hexagonal rhenium diboride by DFT (r2SCAN) → cohesive energy 7.10 eV atom⁻¹
orthorhombic iodine by DFT (r2SCAN) → cohesive energy 1.25 eV atom⁻¹ [measured: cohesive energy 1.11 eV per atom (298 K)]
Na3MoO4Cl (P4/nmm) by r²SCAN+rVV10 → cohesive energy 4.68 eV atom⁻¹
A15 niobium-germanium by DFT (r2SCAN) → cohesive energy 6.11 eV atom⁻¹